Simulation summary

crystal	symmetry	system	theory	remark	result
Ge₂Sb₄Se₃Te₅	R3m	Sn_Sb defect (site 1 of 4), x_Sn = 25%	rVV10	-	lattice parameter a 4.230 angstrom; c-axis lattice parameter 82.35 angstrom; mean dopant-site bond length (CN = 6) 3.154 angstrom; volumetric strain based on volume per atom -0.615 %
MgY₂Ga₂	P4/mbm	Y_Ga⁰ defect, simulation box of 30 atoms	HISS	-	electronic DOS in a window of about ±0.4 eV centered on the Fermi energy 0.462 states/eV per atom
La6Co2Pd	-	(11-20) film, about 14 Å thick ({10-10} on the underlying hexagonal axes), with Y for the outermost La	MVS	-	electron work function 2.76 eV
MnSnSe4	P2/m	sheet, 1 layer	r2SCAN	doubtful: it includes the strain energy of another functional's geometry	E_f -0.50 eV/atom
HfTaFe₄	F4̄3m	-	rSCAN	-	electronic DOS in a window of about ±0.4 eV centered on the Fermi energy 0.725 states/eV per atom; spin polarisation near the Fermi level -0.92 %; maximum site-projected spin moment 2.306 Bohr magnetons
Sc₃Ir₃BGe₂	P31m	Bᵢ⁰ defect, 27-atom supercell, elemental reference states	MACE-MPA-0 (machine-learned potential)	-	ΔE_f 0.92 eV
chernovite-(Y) (YAsO₄)	-	-	PBEsol	-	average ε_∞ 3.648; static refractive index n(0) averaged over directions 1.910; birefringence n_∥ − n_⊥ relative to the optic axis 0.137
Cd₂GeAs₄	Pnma	Sb_Ge defect, 1 out of 4	r²SCAN+rVV10+SOC	-	calculated occupied-unoccupied gap 0.000 eV
SrRh₄P₃	P4/mmm	-	vdW-DF2	-	electronic DOS in a window of about ±0.4 eV centered on the Fermi energy 0.395 states/eV per atom
MnAl(101) slab	I4₁/amd	9.9 Å thick film	AM05	doubtful: it includes the strain energy of another functional's geometry	surface energy 2.66 J m-2
Pt₂AgSn₄	R3̄m	Ga_Sn defect (4-fold site), 1 out of 16	rev-vdW-DF2	doubtful: it includes the strain energy of another functional's geometry	ΔE_sub -0.30 eV
Mg₂CuNiGe₂	-	(010) surface slab, t_film ≈ 12 Å, surface ∥ parent {001}_tet	PBEsol	-	electronic DOS in a window of about ±0.2 eV centered on the Fermi energy 0.541 states/eV per atom